Simulation summary

Co$_{3}$Pt (No. 25) by r2SCAN -> maximum local moment m$_{max}$ 2.08 Bohr magnetons, magnetic polarization J 1.46 T, unsigned degree of spin polarisation at E$_{F}$ 60 %, energetic preference for ferromagnetism over the lowest-lying alternative ordering 101 meV per magnetic atom [lab value: Co3Pt (hexagonal, P63/mmc): saturation magnetisation 1.4 T]
WBi$_{3}$ (No. 51) by r2SCAN+rVV10 -> magnetization M 0.00 Bohr magnetons per atom
Mn17Co10SnSi8 (I4/mmm) by r2SCAN -> shear modulus 98 GPa, E-modulus 243 GPa
K$_{2}$Cu$_{4}$Fe$_{2}$S$_{5}$ (No. 139) by PBEsol -> magnetization M 0.00 Bohr magnetons per atom